Calculated properties

We ran an optimally tuned hybrid (PBE-based, with a spin-orbit correction) on In₂MgGeO₆ (R3, No. 146) and found that its theoretical excess of the least direct gap over the band gap, by the optimally tuned hybrid is 0.03 eV.
When BaTlNaO₃ (Cmcm, No. 63) is calculated with r2SCAN, the volume is 15.8 Å³ per atom.
When FeMn₂Ge₃ (Cmmm, No. 65) is calculated with r2SCAN, the mean energy of a set of vacancies is 1.61 eV.
When a (211)-oriented surface of RuSi₂ (Cmce, No. 64) is calculated with r2SCAN, the surface energy is 1.90 J/m².
When Zr₈Cr₈CuAg₇S₃₂ (Fmm2, No. 42) is calculated with r2SCAN, the formation energy is -1.19 eV per atom.
We ran PBEsol on Y7HgZr8N16 (P-1) and found that its shear modulus is 138 GPa and its Young's modulus is 341 GPa.
When ilmenite-type magnesium metastannate (R-3, No. 148) is calculated with HSE06 with spin-orbit coupling where it matters, at 300 K, the density-of-states mass of the electrons in HSE06 is 0.32 mₑ.
We ran HSE06+D3 on ZnIn4P4S (R3m) and found that its formation energy is -0.39 eV per atom.